crystal & space group & system & theory & density of states within about 0.2 eV of the Fermi level [states/eV per atom] \\
\hline
InGaAsSb & No. 25 & under an applied pressure of 2 GPa & PBE & 0.392 \\